Calculated properties

Pb2Sn2Se2STe (space group Cm), +3% biaxial strain in the (001) plane / HSE06 / calculated VBM–CBM gap 0.55 eV